DFT (r2SCAN) run on rhombohedral CuScOS (R-3m, rhombohedral) finished: hole mass (harmonic mean over directions) = 0.862 m_e
DFT-PBEsol run on tetragonal ZnCdMg2O4 (I-42m, tetragonal) finished: hole mass (harmonic mean over directions) = 0.693 m_e, shear modulus (Hill average) = 35.18 GPa, Young's modulus (Hill average) = 96.20 GPa, elastic constant C11 = 148.5 GPa, elastic constant C12 = 110.5 GPa
LMBJ run on NaCu3ZrTeSeS2 (Cm) finished: hole mass (harmonic mean over directions) = 0.926 m_e
GLLB-SC run on Mg4HgPbSe4Te2 (Cm) finished: hole mass (harmonic mean over directions) = 1.190 m_e
TPSS run on monoclinic Ge3C5 (Cm, monoclinic) finished: hole mass (harmonic mean over directions) = 0.406 m_e
LAK run on Sb2H8IBr (P4mm) finished: hole mass (harmonic mean over directions) = 0.685 m_e
DFT-PBEsol run on triclinic Sn2K3RbI12 (P1, triclinic) (remark: doubtful) finished: hole mass (harmonic mean over directions) = 1.666 m_e
r2SCAN+rVV10 run on hexagonal TeAsCl (P63mc, hexagonal) finished: hole mass (harmonic mean over directions) = 0.724 m_e
DFT (r2SCAN) run on orthorhombic Pb3CdSSeTe2 (Fmmm, orthorhombic) finished: hole mass (harmonic mean over directions) = 0.121 m_e
DFT-PBEsol run on monoclinic Bi3Ca3As2PSe3 (Cm, monoclinic) finished: hole mass (harmonic mean over directions) = 0.390 m_e, shear modulus (Hill average) = 34.56 GPa, Young's modulus (Hill average) = 86.16 GPa, highest zone-centre vibration of the computed cell = 234.5 cm⁻¹, Poisson's ratio (Hill average) = 0.246, longitudinal speed of sound in a polycrystal = 4.068 km/s
DFT (r2SCAN) run on SrGaAlS4 (P4/nbm) finished: hole mass (harmonic mean over directions) = 0.905 m_e
DFT (LDA) run on Cd2ZnS2Te (Cm) (remark: doubtful) finished: hole mass (harmonic mean over directions) = 0.140 m_e